crystal; symmetry; system; functional; remark; ΔE_f [eV per atom]
rhombohedral AuNi3Sn6; R-3m, no. 166; -; r²SCAN; -; -0.16
monoclinic Al2GaGeRhSc3Sn; Pm, no. 6; -; PBEsol; -; -0.80
monoclinic As5PSc6; C2/m, no. 12; -; PET-OMat-S (machine-learned potential); -; -1.39
Hf2Ni3CuAl2; P3m1; -; PET-OMat-S (machine-learned potential); -; -0.57
orthorhombic As2Co2FeTa; Pmc21, no. 26; -; PBEsol; -; -0.33
Lu3NiPd2Pb3; P-6; -; r²SCAN; -; -0.63
monoclinic BrI3Mg2; Pm, no. 6; two-dimensional structure, 1 monolayer; r2SCAN+D3(BJ); -; -1.51
rhombohedral CoCuO3; R-3, no. 148; -; r²SCAN; -; -0.93
CrAu8; I4/mmm; -; PBEsol; -; 0.04
monoclinic S2Sb; C2/m, no. 12; two-dimensional structure, 1 monolayer; MACE-MPA-0 (machine-learned potential); doubtful: it includes the strain energy of another functional's geometry; -0.12
PdAu2In; I-4m2; -; PBEsol; -; -0.29
orthorhombic HfO8TiW2; Imm2, no. 44; -; r²SCAN; -; -2.68
triclinic AsP5Sb2Sn4Zn4; P1, no. 1; -; PBEsol; -; -0.11
tetragonal GeY; I41/amd, no. 141; -; HSE06; doubtful: it includes the strain energy of another functional's geometry; -0.96
monoclinic Al8As8GaInSb2; C2, no. 5; -; PET-OMAD-S (machine-learned potential); -; -0.33
C14 Laves phase Cr2Ti; -; -; PBEsol; -; -0.10
trigonal KNb3O9Rb2; P3m1, no. 156; -; LDA; doubtful: it includes the strain energy of another functional's geometry; -2.89
tetragonal LaO4V; P4/nbm, no. 125; -; LDA; doubtful: it includes the strain energy of another functional's geometry; -3.22
orthorhombic NbO3Sr; Pnma, no. 62; -; PBEsol; -; -2.93
tetragonal BIn2Sb3; I-4m2, no. 119; -; PBEsol; -; 0.29
cubic Ru4TaTi3; Im-3m, no. 229; -; HSE06; doubtful: it includes the strain energy of another functional's geometry; -0.90
CaMgAl4; F-43m; -; PBEsol; -; -0.16
Sc3SeS2; Immm; -; PBEsol; -; -1.90
Ti3WAl2C2; P3m1; -; r2SCAN+SOC; doubtful: it includes the strain energy of another functional's geometry; -0.68